Simulation summary

Q: What does r²SCAN+rVV10 give for a sheet of PtTeCl2 (P-1, #2) (2 layers)?
A: The electron effective mass is 0.85 m₀.

Q: What does DFT (LDA) give for ZrW2O8 (P-3m1, #164)?
A: The electron effective mass is 0.73 m₀.

Task: estimate the hybrid DFT (HSE06) result for Al10As8BiP (P-4, #81).
Answer: electron effective mass 0.29 m₀

Q: What does rSCAN give for Lu2Ge2O7 (C2/m, #12)?
A: The electron effective mass is 0.41 m₀.

Q: What does DFT-PBEsol give for Cd4HgS3Se2 (R3m, #160) (remark: doubtful: the gap is so narrow that the bands may be inverted)?
A: The electron effective mass is 0.04 m₀.

Q: What does DFT (r2SCAN) give for K2HfHF5 (Amm2, #38)?
A: The electron effective mass is 1.53 m₀.

Q: What does HSE06+D3(BJ) give for WMo4S10 (Cm, #8) (remark: doubtful)?
A: The electron effective mass is 0.56 m₀.

Task: estimate the hybrid DFT (HSE06) result for MgZn3S2Se2 (Pmm2, #25).
Answer: electron effective mass 0.18 m₀